With r2SCAN+U, we obtain for iron chlorine boracite (space group R3c, rhombohedral) a vibrational contribution to the free energy at 50 K of 114 meV per atom, a vibrational contribution to the free energy at 100 K of 113 meV per atom, a vibrational contribution to the free energy at 200 K of 108 meV per atom, a vibrational contribution to the free energy at 298 K of 99 meV per atom, a vibrational contribution to the free energy at 600 K of 43 meV per atom and a vibrational contribution to the free energy at 1000 K of -79 meV per atom.

Calculations on palladium sulfate (space group C2/c, monoclinic) with r2SCAN yield a vibrational contribution to the free energy at 50 K of 91 meV per atom, a vibrational contribution to the free energy at 100 K of 90 meV per atom, a vibrational contribution to the free energy at 200 K of 81 meV per atom, a vibrational contribution to the free energy at 298 K of 65 meV per atom, a vibrational contribution to the free energy at 600 K of -12 meV per atom and a vibrational contribution to the free energy at 1000 K of -165 meV per atom.

Calculations on N4 Sr1 Zn1 Zr2 (space group Cmcm, orthorhombic) with r2SCAN yield a vibrational contribution to the free energy at 50 K of 60 meV per atom, a vibrational contribution to the free energy at 100 K of 58 meV per atom, a vibrational contribution to the free energy at 200 K of 48 meV per atom, a vibrational contribution to the free energy at 298 K of 29 meV per atom, a vibrational contribution to the free energy at 600 K of -64 meV per atom and a vibrational contribution to the free energy at 1000 K of -245 meV per atom.

Calculations on Cr1 P1 S1 Se3 (space group C2/m, monoclinic) with r2SCAN+rVV10 yield a vibrational contribution to the free energy at 50 K of 40 meV per atom, a vibrational contribution to the free energy at 100 K of 36 meV per atom, a vibrational contribution to the free energy at 200 K of 19 meV per atom, a vibrational contribution to the free energy at 298 K of -7 meV per atom, a vibrational contribution to the free energy at 600 K of -130 meV per atom and a vibrational contribution to the free energy at 1000 K of -352 meV per atom.